## the reaction WH2Cp2* + O* → WH2(Cp)* + cyclo[CH(O)CHCHCHCH]* on W(110)
rev-vdW-DF2 results
remark: this method missed its lab check; an adsorbate's ring lies on the surface, and has nearly left its metal; the saddle is only one stage's, and another may be higher; a lower path, on which other bonds change too, may exist; DFT didn't follow the whole path
activation barrier from the separately adsorbed reactants: 2.24 eV

## step Al(CH₃)₂* + ZrBr₄* → Al(CH₃)₂Br* + ZrBr₃* on ZrAl₃(110) (D0_23 structure, Al-terminated)
rev-vdW-DF2 results
remark: this method missed its lab check
activation barrier from the separately adsorbed reactants: 0.62 eV

## the reaction Al(CH3CH(CH2)CH3)3Cl* + Ni(tmeda)Cl* → Ni(CH3CH(CH2)CH3)(tmeda)Cl* + Al(CH3CH(CH2)CH3)2Cl* on Al-terminated Ni2Al3(10-11), tmeda: tetramethylethylenediamine
RPBE//rev-vdW-DF2 results
remark: only an estimate, as no saddle converged; further bonds break past the saddle
activation barrier from the separately adsorbed reactants: 2.94 eV

## reaction TiCp2* + H* → Ti(Cp)* + CpH* on Si-terminated TiSi(210) (axes b < c < a)
RPBE//rev-vdW-DF2 results
remark: the surface itself rearranges; the path may rise further; a lower minimum lies just before the saddle; only an estimate, as no saddle converged
activation barrier from the separately adsorbed reactants: 1.32 eV

## the reaction WO2Cl2* + Si* → WO2Cl* + SiCl* on Si-terminated tetragonal WSi2(112) precovered with 12.9 O per nm², 1.24 nm² cell
optB88-vdW//rev-vdW-DF2 results
remark: the same calculation in rev-vdW-DF2 missed its lab check on clean surfaces' barriers; the surface itself rearranges; an adsorbed state may be short-lived; it may split as it lands; the layer rearranges into a higher form than its reference, and a lower one may exist; the barrier may be far too high, as the path may not begin at the reactant's lowest pose; may include a further rebuilding of the surface; only an estimate, as no saddle converged
activation barrier from the separately adsorbed reactants: 4.01 eV

## reaction Sc(acac)3* + H* → Sc(acac)2* + Hacac* on Al/Sc-terminated Al3Sc(111) precovered with 6.9 H per nm², 2.03 nm² cell, Hacac: acetylacetone (enol), acac: acetylacetonate
r2SCAN+rVV10//rev-vdW-DF2 results
remark: the same calculation in rev-vdW-DF2 missed its lab check on clean surfaces' barriers; the saddle has no imaginary mode on a rigid slab; the layer rearranges into a higher form than its reference, and a lower one may exist; the search may have missed a lower arrangement of the layer; the barrier may be too low, as DFT didn't follow the whole path; DFT didn't follow the whole path
activation barrier from the separately adsorbed reactants: 2.32 eV

## reaction Ir(EtCp)(cod)* + O* → Ir(EtCp)* + cyclo[CH(O)CH2CH2CHCHCH2CH2CH]* on Ir(211) precovered with 7.7 O per nm², 1.82 nm² cell, cod: 1,5-cyclooctadiene
RPBE//rev-vdW-DF2 results
remark: the path may rise further; only an estimate, as no saddle converged; further bonds break past the saddle
activation barrier from the separately adsorbed reactants: 2.70 eV

## reaction Rh(MeCp)(chd)* + O* → Rh(MeCp)* + cyclo[CH(O)CHCH2CH2CHCH]* on Rh(211) precovered with 7.9 O per nm², 1.78 nm² cell, chd: 1,3-cyclohexadiene
rev-vdW-DF2 results
remark: this method missed its lab check on clean surfaces' barriers; the layer rearranges into a higher form than its reference, and a lower one may exist; an adsorbate's ring lies on the surface, and has nearly left its metal; the barrier may be too low, as DFT didn't follow the whole path; an earlier saddle may be higher
activation barrier from the separately adsorbed reactants: 1.06 eV

## RuOF₄* + Zn* → RuOF₃* + ZnF* on Ru(0001) predosed to 15.7 Zn per nm², lateral cell area: 1.02 nm²
RPBE//rev-vdW-DF2 results
remark: an adsorbed state may be short-lived; the path may rise further; the barrier may be too low, as DFT didn't follow the whole path; a lower minimum lies just before the saddle; only an estimate, as no saddle converged
activation barrier from the separately adsorbed reactants: 0.12 eV

## reaction HBr* + O* → OH* + Br* on Mo/Si-terminated tetragonal MoSi₂(110)
optB88-vdW//rev-vdW-DF2 results
remark: the same calculation in rev-vdW-DF2 missed its lab check
activation barrier from the separately adsorbed reactants: 0.22 eV

## reaction Ni(tmeda)Cl2* + Si* → Ni(tmeda)Cl* + SiCl* on Ni/Si-terminated NiSi(111) precovered with 2.6 Si per nm², 1.54 nm² cell, tmeda: tetramethylethylenediamine
RPBE//rev-vdW-DF2 results
remark: an adsorbed state may be short-lived; further bonds break past the saddle
activation barrier from the separately adsorbed reactants: 0.59 eV

## reaction Cu(Cp)* + H* → Cu* + CpH* on Al/Cu-terminated θ-CuAl2(101)
rev-vdW-DF2 results
remark: this method missed its lab check; the saddle is only one stage's, and another may be higher; DFT didn't follow the whole path
activation barrier from the separately adsorbed reactants: 0.95 eV

## reaction ScI3* + SiCl3* → ScI2* + SiCl3I* on Sc/Si-terminated ScSi(010) (axes c < a < b)
RPBE//rev-vdW-DF2 results
remark: close to its periodic image, so may depend on the cell's size; only an estimate, as no saddle converged; a reactant or product has no intact minimum; further bonds break past the saddle
activation barrier from the separately adsorbed reactants: 1.11 eV

## AlI₃* + CuCl* → AlClI₃* + Cu* on Al/Cu-terminated η2-CuAl(001) (b < c < a setting)
r2SCAN+rVV10//rev-vdW-DF2 results
remark: the same calculation in rev-vdW-DF2 missed its lab check; the barrier may be too low, as DFT didn't follow the whole path; the top lies below the separated reactants or products
activation barrier from the separately adsorbed reactants: 0.31 eV

## the reaction RuH* + H* → Ru* + H2* on Al/Ru-terminated RuAl(110)
rev-vdW-DF2 results
remark: this method missed its lab check; the path's real top is probably higher; only an estimate, as no saddle converged
activation barrier from the separately adsorbed reactants: 0.93 eV

## reaction Co(tmeda)Cl* + AlH3Cl* → CoH(tmeda)Cl* + AlH2Cl* on Al/Co-terminated CoAl(110), tmeda: tetramethylethylenediamine
rev-vdW-DF2 results
remark: this method missed its lab check; a lower minimum lies just before the saddle; only an estimate, as no saddle converged; the top lies below the separated reactants or products
activation barrier from the separately adsorbed reactants: -0.01 eV

## Al(CH₃)₂* + NiCl₂* → Al(CH₃)₂Cl* + NiCl* on Ni(111)
optB88-vdW//rev-vdW-DF2 results
remark: the same calculation in rev-vdW-DF2 missed its lab check; only an estimate, as no saddle converged
activation barrier from the separately adsorbed reactants: 0.34 eV

## reaction RhCl(CO)2* + Si* → Rh(CO)2* + SiCl* on Si-terminated MnP-type RhSi(011) (axes b < a < c) precovered with 12.6 Si per nm², lateral cell area: 1.58 nm²
RPBE//rev-vdW-DF2 results
remark: the surface itself rearranges; an adsorbed state may be short-lived; it may split as it lands; the search may have missed a lower arrangement of the layer
activation barrier from the separately adsorbed reactants: 0.47 eV

## Al(CH₃)₃Cl* + MoCl₄* → Al(CH₃)₂Cl* + Mo(CH₃)Cl₄* on Mo(111)
rev-vdW-DF2 results
remark: this method missed its lab check; the path may rise further; the barrier may be far too high, as the path may not begin at the reactant's lowest pose; only an estimate, as no saddle converged; further bonds break past the saddle
activation barrier from the separately adsorbed reactants: 0.58 eV

## adsorbed Ni(CH₂CHCH₂)₂ + adsorbed H → adsorbed Ni(CH₂CHCH₂) + adsorbed CH₃CHCH₂ on Al-terminated NiAl(100)
rev-vdW-DF2 results
remark: this method missed its lab check; only an estimate, as no saddle converged
activation barrier from the separately adsorbed reactants: 1.07 eV

## surface reaction TiF₄(ads) + H(ads) → TiF₃(ads) + HF(ads) on Si/Ti-terminated Ti₅Si₃(0001)
optB88-vdW//rev-vdW-DF2 results
remark: the same calculation in rev-vdW-DF2 missed its lab check; the program warned about an electronic state
activation barrier from the separately adsorbed reactants: 2.94 eV

## reaction MoCp2* + H* → Mo(Cp)* + CpH* on Mo/N-terminated β-Mo2N(001)
optB88-vdW//rev-vdW-DF2 results
remark: the same calculation in rev-vdW-DF2 missed its lab check; an adsorbate's ring lies on the surface, and has nearly left its metal; a lower path, on which other bonds change too, may exist; only an estimate, as no saddle converged
activation barrier from the separately adsorbed reactants: 2.29 eV

## elementary step TaCl₅(ads) + Al(ads) → TaCl₄(ads) + AlCl(ads) on Al-terminated Al₃Ta(110) at a precoverage of 17.2 Al nm⁻², lateral cell area: 1.4 nm²
RPBE//rev-vdW-DF2 results
remark: an adsorbed state may be short-lived
activation barrier from the separately adsorbed reactants: 0.18 eV

## reaction HfCl₄* + SiH₃* → HfCl₃* + SiH₃Cl* on Si-terminated HfSi(210) (axes b < c < a)
RPBE//rev-vdW-DF2 results
activation barrier from the separately adsorbed reactants: 1.02 eV